Computed values

Q: What does WC give for Ag2ZnPbTe4 in I-42m (at 2 GPa)?
A: The electronic DOS in a window of about ±0.2 eV centered on the Fermi energy is 0.329 states/eV per atom.

Q: What does optPBE-vdW give for L11 PtCu in R-3m?
A: The electronic DOS in a window of about ±0.2 eV centered on the Fermi energy is 0.439 states/eV per atom, the average band velocity magnitude at EF is 7.240 10⁵ m/s, the directionally averaged bare plasma frequency is 6.794 eV, the intraband plasma frequency ωp (E ∥ ab) is 7.600 eV, the c-axis Drude plasma frequency is 4.790 eV and the direction-averaged resistivity scaling figure of merit (ρ0λ) is 8.500 10⁻¹⁶ Ω m².